DFT results

Crystal & Symmetry & Case & Functional & Remark & Result \\
\hline
amorphous In-Ga oxide (In:Ga = 3:1) & - & O atom (bonded to 4 In; 3.48 Å from the defect) at an O vacancy (charge +2; the missing O was bonded to 2 In and 2 Ga; nearest metals In at 2.2 Å, Ga at 2.4 Å, In at 2.5 Å, Ga at 2.6 Å and Ga at 3.4 Å) & HSE06 on r2SCAN geometries & such values missed their lab check; a learned potential made the glass; includes a lasting rearrangement of the glass & quadrupole coupling C_Q of ¹⁷O -1.93 MHz \\
Si0.5Ge0.5(100), with OH on each dimer's Si and H on its Ge, on alternate sides of the row & - & reaction O-H* + MoO2Cl2 → O-MoO2Cl* + HCl (first ligand exchange), 1.22 nm² cell & HSE06-D3(BJ)//r2SCAN+rVV10 & r2SCAN+rVV10 missed its lab check on barriers; one random arrangement of the alloy & activation barrier (from the adsorbed state) 0.68 eV; transition-state energy (relative to the separated reactants) -0.32 eV; reverse barrier (from the adsorbed products) 0.73 eV; overall barrier (largest rise from any state to a later one, desorption included) 0.68 eV \\
gas-phase dissociative ionization e⁻ + WCl5(NEtMe) → WCl5⁺ + NEtMe + 2 e⁻ & - & - & PBE0-D3(BJ)//ωB97X-D3(BJ) & not checked against measurements & thermochemical threshold energy at 0 K 10.64 eV \\
an N vacancy near the interface of Si3N4 on Si(001) & - & 1.6 Å into the amorphous Si3N4 from interface 2, at a site bonded to 3 Si & hybrid DFT (HSE06) & one site in one model; this method missed its lab check & effective correlation energy U (charge 0) -0.28 eV \\
methyl-terminated amorphous SiO2 with residual OH (2.8 Si-CH3 and 1.4 OH per nm²), a model of SiOCH & - & reaction O-H* + butanal → O-(butanal·H)*, cell footprint 1.45 nm² & ωB97M-V//r2SCAN+rVV10 & r2SCAN+rVV10 missed its lab check on barriers; one patch of a glass that a learned potential made; the slab may have a lower form & activation barrier (from the adsorbed state) 1.83 eV; transition-state energy (relative to the separated reactants) 0.96 eV \\
aqueous half-reaction [Ir(NH3)(H2O)5]⁴⁺ + e⁻ ⇌ [Ir(NH3)(H2O)5]³⁺ & - & - & r2SCAN-D4/SMD//B3LYP-D4 with no outer waters and a literature proton hydration energy & the same calculation in ωB97M-V/SMD missed its lab check; the method's mean absolute error on like measurements is 0.26 V & standard reduction potential vs SHE 2.65 V \\
surface reaction Ti(CH3)2* + H* → Ti(CH3)* + CH4* on the Si-terminated (111) surface of C54 TiSi2 & - & - & RPBE//rev-vdW-DF2 & this method puts whole depositions too far uphill & reaction energy (each species adsorbed separately) -0.89 eV \\
TiN & Fm-3m & Al dissolved, rich limits from the elemental reference phases or the onset of spontaneous vacancy formation, neglecting secondary compound phases & PBEsol on r2SCAN geometries & the same calculation in r2SCAN missed its lab check & equilibrium activation energy of diffusion by Ti vacancies, from its most stable site (Ti-rich) 6.36 eV; equilibrium activation energy of diffusion by N vacancies, from its most stable site (Ti-rich) 7.39 eV; equilibrium activation energy of diffusion by Ti vacancies, from its most stable site (N-rich) 3.82 eV; equilibrium activation energy of diffusion by N vacancies, from its most stable site (N-rich) 15.00 eV \\
HfZrO4 & Pc & v(O)-F(O) pair, polar o-phase, Hf/Zr on alternating (001) planes, q = -3, at sites O (2 Hf at 2.04–2.13 Å, 1 Zr at 2.17 Å) and O (2 Zr at 2.04–2.16 Å, 1 Hf at 2.13 Å) & DFT (r2SCAN) & - & Bader charge of O (one atom 3.9 Å from the defect's centre) -1.33 e; Bader charge of O (one atom 4.2 Å from the defect's centre) -1.33 e; Bader charge of O (one atom 4.5 Å from the defect's centre) -1.34 e; Bader charge of O (one atom 5.2 Å from the defect's centre) -1.34 e \\
C2H4 on 1 ML H-capped 4H-SiC(0001) (one H atop each top Si) & - & molecular adsorbate, areal density 1.02 nm⁻² & r2SCAN+rVV10 & not checked against measurements & adsorption energy (negative if bound) -0.14 eV \\
gas-phase reaction SiCl(CH3)3 + Si(OOH)(OSiH3)3 → Si(CH3)3(OOSi(OSiH3)3) + HCl & - & second reactant: a molecular model of a hydroperoxide; surface modeled: silica & ωB97X-D3(BJ) & - & reaction entropy at 298 K and 1 bar -41.0 J/(mol K); zero-point contribution to the reaction enthalpy -10.9 kJ/mol \\
third intermediate in the aqueous cleavage of the Al-O bond of Al(OH)2(H2O)-OSi(OH)3 (a cluster model of a silicate of Al) by H3PO4 & - & 3 further explicit waters, etchant at 1 mol/L, a path on which the metal first binds the new group; at this point: with the bond whole and a new group other than water on the metal & B3LYP-D4/C-PCM & - & Al-O distance (bond to the leaving group) 2.023 Å \\
the reaction SiIN(CH3)2* → SiN(CH3)2* + I* on Si-terminated tetragonal WSi2(112) & - & - & optB88-vdW//rev-vdW-DF2 & the same calculation in rev-vdW-DF2 missed its lab check & activation barrier from the adsorbed reactant 0.11 eV \\
gaseous CoCl2(PH3) & - & name: dichloro(phosphine)cobalt & r2SCAN-D4//ωB97X-D3(BJ) & the doublet is spin-contaminated, so the true gap may differ much & electronic energy of the doublet relative to the quartet 0.26 eV \\
m-HfO2 (001) slab in vacuum (P21/c, 6 cation layers) & - & -3% in-plane biaxial strain, unpassivated & one-shot HSE06 on r2SCAN+rVV10 orbitals and geometries & not checked against measurements; the k-mesh can miss a band edge & electron affinity (from the bulk band edge, mean of both faces) 2.94 eV \\
O-site Cl dopant in amorphous InGaZnO (In/Ga/Zn = 1/4/1) & - & at the position of a host O atom formerly bound to Ga (1.88 Å), Ga (1.89 Å) and Ga (2.00 Å) & HSE06 (relaxed in HSE06) & a learned potential made the glass; not checked against measurements; one site in one model; may include the glass's own relaxation; the ion has left its site, so it's more like an interstitial near a neutral vacancy; includes a lasting rearrangement of the glass & transition level below conduction band (+1/-1) -0.18 eV \\
aqueous In-P scission with HF as the etching species (In(OH)2(H2O)-PH2 cluster for InP) & - & 3 additional explicit water molecules, 1 M etchant, pathway in which the metal first binds the incoming group & r2SCAN-D4/SMD//B3LYP-D4 & this method missed its lab check; the metal has fewer neighbors than in many solids, so may react far more easily than its film; the metal may hold too few waters; ωB97M-V's barriers on metals are below measured ones & Gibbs energy barrier at 25 °C (largest rise from the reactants or any minimum reached first, even off the path) 72.8 kJ/mol; log10 of the Eyring rate per bond in s⁻¹ (25 °C, 1 mol/L of etchant) 0.0 \\
gas-phase dissociation SiF2(SMe)⁻ → SiF(SMe)⁻ + F & - & - & ωB97M-V//ωB97X-D3(BJ) & not checked against measurements & dissociation energy at 0 K 6.36 eV \\
third intermediate in the aqueous cleavage of the Si-N bond of Si(NH2)3-NHSi(NH2)3 (a cluster model of silicon nitride) by HF & - & 3 further explicit waters, etchant at 1 mol/L, associative path; at this point: adduct & B3LYP-D4/C-PCM & - & Si-N distance (bond to the leaving group) 2.106 Å; Si-F distance (new bond) 1.712 Å; angle between the new bond and the bond to the leaving group 178 degrees \\
diffusion of the Al vacancy along the Σ5 (210)[001] symmetric tilt grain boundary in L12 Al3Sc & - & - & DFT (r2SCAN) & not checked against measurements & migration barrier (along [001]) 0.71 eV; migration barrier (along [1-20]) 0.44 eV; migration barrier in the easiest direction minus the bulk's -0.61 eV; migration barrier in the easiest direction minus the bulk's, plus the segregation energy -1.47 eV \\
a-Al2O3 with an OH site density of 7.2 sites/nm² & - & reaction [C6H5N]H* + MoCp2H2 → [C6H5N]MoH(C5H5)2* + H2 (MoCp2H2 = bis(cyclopentadienyl)dihydridomolybdenum) at a full inhibitor layer of aniline (bound by aniline + OH* → C6H6N* + H2O; 4.5 per nm²), lateral cell area 1.11 nm², under 10 Pa of gas & transition-state theory on optB88-vdW//r2SCAN+rVV10 & not checked against measurements; from a constrained structure, not a true saddle; one patch of a glass that a learned potential made; the slab has a lower form; with estimated vibrations & Arrhenius activation energy of the reaction from the adsorbed state (250 °C) 6.12 eV; log10 of the rate constant of the reaction from the adsorbed state in s⁻¹ (250 °C) -46.7; log10 of the reaction probability per collision (250 °C) -58.6 \\
adsorbed Mn monomer on ML 1T-HfS2 & - & - & transition-state theory on r2SCAN+rVV10 & this method missed its lab check on barriers; may depend on the cell and k-mesh & rate per path of hopping in the easiest direction (25 °C) 190 s⁻¹; rate per path of hopping in the easiest direction (100 °C) 23000 s⁻¹; rate per path of hopping in the easiest direction (250 °C) 5.3e+06 s⁻¹; rate per path of hopping in the easiest direction (400 °C) 1.1e+08 s⁻¹ \\
solid Ga(C7H11N2)(Me)2 (C7H11N2 has SMILES CN(C)Cc1ccc[n-]1) & - & molecular crystal, space group P21/c, 4 formula units per primitive cell, hypothetical packing copied from the Al analogue & PBE0-D4//rev-vdW-DF2 & the same calculation in rev-vdW-DF2 missed its lab check on differences between like compounds & static sublimation energy (no vibrations) 94.1 kJ/mol; sublimation enthalpy at 298 K (estimated as the static energy minus 2RT) 89.1 kJ/mol; D4 dispersion part of the static sublimation energy 86.1 kJ/mol \\
surface step Ti(CH3)(ads) → Ti(ads) + CH3(ads) on Al3Ti(110) with Al termination & - & - & RPBE//rev-vdW-DF2 & - & activation barrier from the adsorbed reactant 0.89 eV \\
amorphous-phase In2O3 & - & In atom (bonded to 6 O at 2.10 to 2.27 Å), quenched sample no. 2, free of defects & r2SCAN with semicore states & such values missed their lab check, which had only other elements; a learned potential made the glass; the sign means little, as η is near 1 & quadrupole coupling C_Q of ¹¹⁵In -161 MHz \\
rutile-structured TiO2 with Y-for-Ti and F-for-O substitutions (2 and 2, respectively, per 8-f.u. supercell) & - & lowest-energy arrangement identified, zero stress, space group P1, ideal rutile cell setting with a ≤ b & DFT (PBEsol) & not checked against measurements; the rutile cell is partly reconstructed & lattice constant a 5.020 Å; lattice constant b 5.043 Å; lattice constant c 2.961 Å; volume per formula unit 36.71 Å³; largest deviation of a cell angle from 90° 11.6 degrees \\
gaseous CuCl(C2Me2) & - & name: (2-butyne)chlorocopper & ωB97M-V//ωB97X-D3(BJ) & not checked against measurements; the double hybrid and the other functionals disagree & vertical ionization energy 8.95 eV; adiabatic ionization energy 8.89 eV \\
an O vacancy holding one H in amorphous In-Ga-Zn oxide (In:Ga:Zn = 3:1:1) & - & charge +1, with H bonded to In at 1.91 Å, In at 2.04 Å, and 2.72 Å from the nearest O & DFT (r2SCAN) & a learned potential made the glass; this method's wavenumbers just missed their lab check & highest harmonic wavenumber of H 1304 cm-1; Bader charge of H -0.48 e \\
rutile-phase TiO2 with 5 substitutional Sn on the Ti sublattice per 8-formula-unit supercell & - & one special quasirandom structure, stress-free & r2SCAN+rVV10 & not checked against measurements & energy relative to 0.375 rutile TiO2 + 0.625 rutile SnO2 79.4 meV per formula unit \\
B1 MgO & - & Sr(Mg) center, BTE-RTA at 300 K, neutral defect density of 1e20 cm^-3 & PBEsol (partly with r2SCAN force constants) + T-matrix and Boltzmann transport & the same calculation in r2SCAN missed its lab check & phonon frequency (below which 50% of the heat is carried) 6.2 THz; phonon mean free path (below which 50% of the heat is carried) 24 nm \\
Si(001)-2×1 with all other surface sites capped by H & - & band of the bend of SiH bonded to Cl and two Si (the higher in wavenumber of 2 such; one mode per cell) at the reacting site before the step Cl* + H* → HCl(g) (with one atom from each of two neighbouring top atoms that aren't dimerised (SiH-Cl and SiH-H); each site atom also has an outer H), cell covering 2.4 square nanometres & rev-vdW-DF2 & - & harmonic wavenumber 736 cm-1 \\
substitutional Co on Ni sites at the Σ3 (112)[1-10] STGB in CsCl-structured NiAl & - & 2.49 at/nm² of solute & PBEsol + Landauer transport & the same calculation in r2SCAN missed its lab check on pure metals' clean boundaries; the solute hardly binds there; the solute's site lies off the boundary plane; what a magnetic solute adds depends strongly on the functional; the functionals differ on the solute's moment; may not be converged; its magnetic state is unsure & specific resistance added to the clean boundary's 0.074 fΩ m²; specific resistance 0.355 fΩ m²; mean electron reflection probability 27.1 %; Landauer conductance per area 0.7652 ×10¹⁵ S/m² \\